DFT results

As2 Pd1 Rb2 (Cmcm, No. 63)
functional: HSE06 with spin-orbit coupling
minimum direct gap minus fundamental gap from HSE06 with spin-orbit coupling: 0.21 eV
HSE06 band gap reduction due to spin-orbit coupling: 0.00 eV

Ba3 O26 Si4 Ta6 (P-62m, No. 189), temperature: 300
functional: Boltzmann equation in r²SCAN
average lattice thermal conductivity at 300 K from the Boltzmann transport equation with r2SCAN: 3.52 W/m-K
mean relative phonon linewidth at 300 K (r2SCAN): 2.2 %
wave-like tunneling fraction of the lattice thermal conductivity at 300 K calculated with r2SCAN: 15 %

ordered Sc0.5In0.5N (P-6m2, No. 187), temperature: 300
functional: r2SCAN
lattice contribution to the c-axis thermal conductivity at 300 K from Boltzmann transport theory at the r2SCAN level: 37.89 W/m-K

TaNbN3 (R-3), spin-orbit: if heavy
functional: Eliashberg theory (on r²SCAN's linear response, with PBEsol's spin-orbit correction)
isotropic Migdal–Eliashberg critical temperature: 27.7 K
superconducting transition temperature from anisotropic Eliashberg theory in r2SCAN, including any correction for spin-orbit coupling: 29.1 K
electron-phonon mass enhancement parameter λ: 1.59
r2SCAN logarithmically averaged phonon energy ħω_log, with the spin-orbit coupling correction if any: 20.1 meV
Sommerfeld constant from r2SCAN with any spin-orbit coupling correction included: 13.12 mJ/(mol K²)
defect-free London length λL calculated with r2SCAN, including the spin-orbit correction if any: 102 nm

As1 In4 Se1 (P-3m1, No. 164)
functional: r²SCAN+rVV10
cell volume per atom: 25.6 Å3/atom

O4 Pb1 Sc2 (Pnma, No. 62)
functional: B3LYP
cell volume per atom: 13.1 Å3/atom

Ag3Ru4Te8Cl3 (Pmn21)
functional: r2SCAN
mass density: 7.60 g/cm³
E_compound − E_competing phases: 47 meV/atom
cohesive energy Ec: 3.53 eV per atom

Ag2 Cd1 Ge1 Te4 (I-4, No. 82)
functional: HSE06
theoretical bandgap: 0.82 eV

Sn3As3P (I213), temperature: 900, bands: hse06, carriers: holes, doping: 19
functional: strained cells' stresses (r²SCAN)
longitudinal (P-wave) modulus fed into AMSET: 79 GPa

Cs1 Cu1 O1 (I4/mmm, No. 139), temperature: 300
functional: r²SCAN+U
largest principal value of the r2SCAN+U BTE lattice thermal conductivity tensor at 300 K: 1.32 W/m-K
κl,avg (300 K, isotopically pure, BTE, r²SCAN+U): 1.21 W/m-K
relative weight of four-phonon processes in the scattering of heat-conducting phonons at 300 K (r2SCAN+U Boltzmann transport): 14.0 %
phonon mean free path at 50% cumulative lattice thermal conductivity at 300 K (BTE, r2SCAN+U): 13.9 nm
r2SCAN+U phonon thermal conductivity in the a direction at 300 K from Boltzmann transport theory: 1.15 W/m-K
κ_lat,b (300 K, BTE, r²SCAN+U): 1.15 W/m-K

LaCu2O4 (C2/c)
functional: HSE06
remark: without scattering by spins, k-mesh untested
aa component of the lattice thermal conductivity tensor at 300 K (phonon Boltzmann equation, DFT-HSE06): 10.69 W/m-K
lattice thermal conductivity κb at 300 K from HSE06 BTE calculations: 13.42 W/m-K
c-axis lattice thermal conductivity at 300 K from the Boltzmann transport equation with HSE06: 10.64 W/m-K
isotropic average of κl at 300 K in the absence of isotopic disorder (HSE06 Boltzmann transport calculation): 11.47 W/m-K
maximum directional lattice thermal conductivity κ_lat at T = 300 K (BTE with HSE06 force constants): 13.42 W/m-K

Ni2 Sc2 Sn1 Te1 (P-4m2, No. 115), (112) face, spin polarization neglected
functional: r²SCAN+rVV10
workfunction: 3.91 eV